Calculated properties

We ran r²SCAN on Si substituting for Ni at the Σ5 (310)[001] symmetric tilt grain boundary in CsCl-type NiAl (substituting for Ni 0.2 Å from the boundary plane, one solute atom per 0.78 nm²) (remark: not checked against measurements; the solute relaxes over 1 Å off that site) and found that its segregation energy relative to a substitutional site in bulk NiAl (negative = favorable segregation) is -1.57 eV.